Crystal  Space group  Theory  na(589 nm)  RI at 589 nm (along b)  Index of refraction for c-polarized light (589 nm)
PSI  P212121  r²SCAN+rVV10 shifted to the HSE06 gap  2.67  3.03  2.37